{"formula": "HfSnSi2O8", "sg": "Pm", "xc": "MACE-MPA-0 (machine-learned potential)", "shear modulus (Hill average) [GPa]": 122.2, "Young's modulus (Hill average) [GPa]": 309.8, "Poisson's ratio (Hill average)": 0.268, "longitudinal speed of sound in a polycrystal [km/s]": 7.694, "transverse speed of sound in a polycrystal [km/s]": 4.330, "elastic Debye temperature [K]": 660.8}